DFT results

| Formula | Symmetry | System | Functional | N(E) within ~0.2 eV of EF [states/eV per atom] | Strain energy [meV atom⁻¹] | Mean in-plane stress σ∥ (positive = tensile) [GPa] |
|---|---|---|---|---|---|---|
| Mo3Ru3Ga2 | No. 160 | (0001) in-plane biaxial strain of +1% | HSE06 | 0.148 | 4.034 | 4.465 |